Computed values

RPBE on rescaled r2SCAN geometries gives the point defect I_i in ruthenium monoaluminide (Pm-3m) (I pushes one Al aside and takes its lattice position, I2 atmosphere at 1 bar, barring compound formation) (remark: not checked against measurements; the lowest interstitial has a host atom off its site, which may take a high barrier to reach; the small cell strains the interstitial, raising its energy) a log10 of the iodine solubility (atoms per host atom) at 100 °C of -116.9, a log10 of the iodine solubility (atoms per host atom) at 400 °C of -66.7 and a log10 of the iodine solubility (atoms per host atom) at 800 °C of -43.4.

RPBE on rescaled r2SCAN geometries predicts that the I–vacancy complex in platinum (Fm-3m) (vacancies in thermal equilibrium, HI and H2 partial pressures of 1 bar each, neglecting compound formation) (remark: not checked against measurements; run without spin, though r2SCAN would give the crystal moments) has a log10 of the iodine solubility (atoms per host atom) at 100 °C of -39.5, a log10 of the iodine solubility (atoms per host atom) at 400 °C of -23.8 and a log10 of the iodine solubility (atoms per host atom) at 800 °C of -16.5.